DFT results

Cr on W's site beside O on Se's site in free-standing monolayer 2H-WSe2 by DFT-HSE06 (remark: a hybrid suits the metal reservoir poorly; a lower bound, as the guest's own compounds aren't counted; not checked against measurements) → formation energy E_f (q = 0, W-rich, μ_Cr from bcc Cr, μ_O from O2 gas) -1.12 eV, formation energy E_f (q = 0, Se-rich, μ_Cr from bcc Cr, μ_O from O2 gas) -2.10 eV
isolated tin adatom on an unsupported 2H-WS2 monolayer by rev-vdW-DF2 (remark: not checked against measurements) → formation energy of the neutral defect relative to α-Sn 2.25 eV